DFT results

the reaction MoO(OH)* + H* → MoO* + H2O* on Mo(111)
functional: optB88-vdW//rev-vdW-DF2
remark: this method puts whole depositions too far uphill
reaction energy with each species adsorbed separately: 1.48 eV

clean Ru(0001), reaction [C6H6N]* + AlMe3 → Me* + [C6H6N]AlMe2* (AlMe3 = trimethylaluminium) at a full inhibitor layer of aniline (bound by aniline → C6H6N* + ½ H2; 1.9 per nm²), 1.57 nm² cell
functional: optB88-vdW//r2SCAN+rVV10
remark: not checked against measurements
ΔEr for forming the adsorbed products from the non-interacting reactants: -1.09 eV